At the DFT (PBE) level, LaYRu₄Sb₄ [#12] shows a DOS within ~0.2 eV of EF of 0.477 states/eV per atom. According to r2SCAN meta-GGA, TiReS₄ [#187] has a DOS within ~0.2 eV of EF of 0.671 states/eV per atom. According to DFT (PBE), Li₂Mg [#63] (using the Li₂In cell parameters) has a DOS within ~0.2 eV of EF of 0.465 states/eV per atom. According to DFT (PBEsol), Fe3GaN [Pm-3m] has a DOS within ~0.2 eV of EF of 1.077 states/eV per atom, a Hill-averaged Poisson ratio of 0.268, a longitudinal sound velocity vl (polycrystalline) of 7.581 km s⁻¹, a transverse sound velocity vt of the polycrystalline aggregate of 4.266 km s⁻¹ and a Debye temperature from elastic constants of 656.1 K. According to DFT (PBEsol), ErHfC₄ [#47] (+1% biaxial strain parallel to (010)) has a DOS within ~0.2 eV of EF of 0.885 states/eV per atom, a spin polarisation in the vicinity of the Fermi level of -78.44 %, a maximum local spin moment of 2.352 Bohr magnetons, an E_strain of 3.011 meV atom⁻¹ and an average in-plane stress (σxx + σyy)/2 (tensile > 0) of 4.771 GPa. According to r2SCAN meta-GGA, indium antimonide (InSb) [#123] has a DOS within ~0.2 eV of EF of 0.492 states/eV per atom and an avg. Fermi velocity vF of 9.894 10⁵ m/s. According to DFT (PBEsol), ZrTi₂N₂O [#107] (+0.5% biaxial strain parallel to (100)) has a DOS within ~0.2 eV of EF of 0.520 states/eV per atom, an E_strain of 0.673 meV atom⁻¹ and an average in-plane stress (σxx + σyy)/2 (tensile > 0) of 2.060 GPa. According to DFT-LDA, 1T-titanium diselenide (+2% biaxial strain parallel to (0001)) has a DOS within ~0.2 eV of EF of 0.322 states/eV per atom, an avg. Fermi velocity vF of 3.801 10⁵ m/s, an E_strain of 7.186 meV atom⁻¹ and an average in-plane stress (σxx + σyy)/2 (tensile > 0) of 2.896 GPa. At the optB88-vdW level, Hf₃Nb₂C₅ [#166] (at p = 2.5 GPa) shows a DOS within ~0.2 eV of EF of 0.295 states/eV per atom. At the revTPSS level, HfNbO₄ [#115] (at p = 3 GPa) shows a DOS within ~0.2 eV of EF of 0.660 states/eV per atom. According to TPSS, NaLiTa₂S₆ [#65] has a DOS within ~0.2 eV of EF of 0.183 states/eV per atom. According to r2SCAN+rVV10, Al3Pt2 [P-3m1] has a DOS within ~0.2 eV of EF of 0.167 states/eV per atom. At the WC level, CoPdCu [#164] (+0.75% biaxial strain parallel to (0001)) shows a DOS within ~0.2 eV of EF of 0.942 states/eV per atom, a spin polarisation in the vicinity of the Fermi level of -64.27 % and a maximum local spin moment of 1.750 Bohr magnetons. According to optB88-vdW, CdI2-type platinum diselenide ((0001) biaxial strain, ε∥ = +2.4%, ε⊥ = 0) (remark: doubtful: it relaxed to a cell whose proportions differ from the given one's by over 8%) has a DOS within ~0.2 eV of EF of 0.171 states/eV per atom, an E_strain of 15.71 meV atom⁻¹ and an average in-plane stress (σxx + σyy)/2 (tensile > 0) of 4.505 GPa. At the DFT (PBE) level, ZrTi4N5 [C2/m] (-3% uniaxial strain along [010]) shows a DOS within ~0.2 eV of EF of 0.394 states/eV per atom. At the WC level, IrNiGeSi [P4mm] shows a DOS within ~0.2 eV of EF of 0.391 states/eV per atom and an avg. Fermi velocity vF of 4.806 10⁵ m/s. At the r2SCAN meta-GGA level, Ta2NbWC4 [P-6m2] (-1% biaxial strain in the (0001) plane) shows a DOS within ~0.2 eV of EF of 0.616 states/eV per atom, an E_strain of 5.171 meV atom⁻¹ and an average in-plane stress (σxx + σyy)/2 (tensile > 0) of -7.305 GPa. According to DFT-LDA, Mg2Ag3In3 [P-6m2] (+1.2% biaxial strain in the (0001) plane) has a DOS within ~0.2 eV of EF of 0.276 states/eV per atom, an E_strain of 1.838 meV atom⁻¹ and an average in-plane stress (σxx + σyy)/2 (tensile > 0) of 1.299 GPa. At the DFT (PBEsol) level, VNbC₂ [#187] shows a DOS within ~0.2 eV of EF of 0.589 states/eV per atom, an avg. Fermi velocity vF of 4.334 10⁵ m/s, a free-carrier plasma energy averaged over all directions of 5.405 eV, an intraband plasma frequency ωp (E ∥ ab) of 4.671 eV, a c-axis Drude plasma frequency of 6.635 eV and a direction-averaged ρλ of 8.227 10⁻¹⁶ Ω m². According to r2SCAN meta-GGA, InAlAsSb [Pmm2] has a DOS within ~0.2 eV of EF of 0.369 states/eV per atom. According to r2SCAN meta-GGA, AuCu3-type YSn₃ (uniaxial strain ∥ [111]: -1.2%) (remark: doubtful) has a DOS within ~0.2 eV of EF of 0.465 states/eV per atom. According to DFT (PBEsol), a nanosheet of GeBiGaTe₄ has a DOS within ~0.2 eV of EF of 0.365 states/eV per atom. According to DFT-LDA, B32 lithium aluminide (at p = 2.5 GPa) has a DOS within ~0.2 eV of EF of 0.165 states/eV per atom and an avg. Fermi velocity vF of 5.332 10⁵ m/s. According to DFT (PBE), PdAuSn8 [C222] (+2.25% shear strain between [001] and [100]) (remark: doubtful) has a DOS within ~0.2 eV of EF of 0.440 states/eV per atom and an E_strain of 0.894 meV atom⁻¹. At the DFT (PBEsol) level, fcc antimony [#225] shows a DOS within ~0.2 eV of EF of 0.693 states/eV per atom and an avg. Fermi velocity vF of 13.96 10⁵ m/s. At the DFT-LDA level, CaIrSi₃ [#107] shows a DOS within ~0.2 eV of EF of 0.376 states/eV per atom. At the DFT (PBEsol) level, gallium bismuthide (GaBi) [#123] shows a DOS within ~0.2 eV of EF of 0.473 states/eV per atom and an avg. Fermi velocity vF of 11.61 10⁵ m/s. According to DFT (PBEsol), Sc2BN3 [P-3m1] has a DOS within ~0.2 eV of EF of 0.015 states/eV per atom. At the r2SCAN meta-GGA level, AuAg2PdIn [R3m] shows a DOS within ~0.2 eV of EF of 0.297 states/eV per atom. At the DFT-LDA level, NiAs-type scandium monotelluride [#194] ((0001) biaxial strain, ε∥ = +3%, ε⊥ = 0) shows a DOS within ~0.2 eV of EF of 0.833 states/eV per atom. At the DFT (PBE) level, GeSnC [#156] shows a DOS within ~0.2 eV of EF of 0.373 states/eV per atom. At the DFT (PBEsol) level, Ti₆GaPb [#187] (uniaxial strain ∥ [112̄0]: +3%) shows a DOS within ~0.2 eV of EF of 1.009 states/eV per atom.